Calculated properties

## Al(C2H5)2(acac) adsorbed on Al/Ni-terminated NiAl(110), acac: acetylacetonate
detailed balance with unit sticking on r2SCAN+rVV10//rev-vdW-DF2 results
remark: the same calculation in rev-vdW-DF2 missed its lab check on binding energies
log10(kd/s⁻¹) for desorption at 200 °C: 6.8
log10(kd/s⁻¹) for desorption at 300 °C: 9.2
log10(kd/s⁻¹) for desorption at 400 °C: 10.9

## CH3I adsorbed on Si-terminated C54-TiSi2(111)
detailed balance with unit sticking on r2SCAN+rVV10//rev-vdW-DF2 results
remark: the same calculation in rev-vdW-DF2 missed its lab check on binding energies
log10(kd/s⁻¹) for desorption at 200 °C: 9.5
log10(kd/s⁻¹) for desorption at 300 °C: 10.5
log10(kd/s⁻¹) for desorption at 400 °C: 11.1

## CO adsorbed on Ru/Si-terminated CsCl-type RuSi(110)
detailed balance with unit sticking on optB88-vdW//rev-vdW-DF2 results
remark: the same calculation in rev-vdW-DF2 missed its lab check on binding energies
log10(kd/s⁻¹) for desorption at 200 °C: -1.7
log10(kd/s⁻¹) for desorption at 300 °C: 1.3
log10(kd/s⁻¹) for desorption at 400 °C: 3.4

## Al(CH3CH(CH2)CH3)3* on Al/Ir-terminated IrAl(110)
detailed balance with unit sticking on rev-vdW-DF2 results
remark: this method missed its lab check on binding energies
log10(kd/s⁻¹) for desorption at 200 °C: -0.3
log10(kd/s⁻¹) for desorption at 300 °C: 3.1
log10(kd/s⁻¹) for desorption at 400 °C: 5.6